First-principles data

## near-interface oxygen vacancy in a-ZrO$_{2}$/a-Al$_{2}$O$_{3}$, d = 5.4 Å from interface 1 into a-ZrO$_{2}$, local coordination 3 × Zr
HISS results
remark: one site in one model; a lower structure may be missing; the same calculation in HSE06 missed its lab check
transition level above valence band of amorphous ZrO2 (+2/0): 4.72 eV